Sc₄FeTe in C2/c, (001) facet, 5.1 Å film by r²SCAN+rVV10 (remark: doubtful: it includes the strain energy of another functional's geometry) => surface energy per unit area 1.29 J/m²
Li₂YBiTe₄ in P2/m, neutral lithium-on-tellurium antisite (next to 2 Bi, 3 Li and 1 Y), 32-atom cell, from the pure elements by GGA-PBEsol (remark: doubtful) => defect formation energy 1.46 eV
Hf₄Fe₂PdPtSb₄ in I4̄ by HSE => Hill-averaged shear modulus GH 77.88 GPa, modulus of elasticity (Hill average) 199.8 GPa, mixing enthalpy with respect to I4̄2d Hf₂FePtSb₂ and I4̄2d Hf₂FePdSb₂ 0.342 meV per atom, ν_VRH 0.283, vL (polycrystal) 4.750 km/s, transverse wave speed cT in a polycrystalline solid 2.614 km/s
CaAg₅ in F4̄3m, neutral missing silver atom (16-fold site), 24-atom cell by AM05 (remark: doubtful: a label or description may not fit the structure that was computed) => density of states within about 0.4 eV of the Fermi energy 0.362 states/eV per atom
Heusler YPd₂Sn, (110) facet, 7.1 Å film by HISS (remark: doubtful: it includes the strain energy of another functional's geometry) => surface energy per unit area 1.12 J/m²
SiGe in P63mc by PBEsol0 => computed maximum gap around the Fermi energy 1.508 eV, computed energy gap between occupied and unoccupied states 1.508 eV [experiment: Si0.5Ge0.5 (alloy, amorphous): optical gap = 1.43 eV (film, hydrogenated a-Si,Ge:H, about 50 at.% Ge, magnetron sputtered, Tauc plot)]
InSbS in C2/m, substitutional selenium impurity at the sulfur site, 1 in 12 by r²SCAN+D3(BJ) => length of lattice vector a 12.31 Å, b-axis length 3.992 Å, cell length c 7.872 Å, mean dopant–neighbour distance over the 3 closest atoms 2.675 Å, change in average atomic volume 0.500 %
TaRuSi in P2₁/m, neutral missing tantalum atom (next to 7 Ru and 5 Si), 36-atom cell, from the pure elements by HSE (remark: doubtful: it includes the strain energy of another functional's geometry) => defect formation energy 3.59 eV